Calculated properties

Calculations on MgZn4O5 (P3m1) with r²SCAN with spin–orbit coupling yield a VB spin splitting of 0.00 meV and a conduction-band spin splitting of 0.00 meV.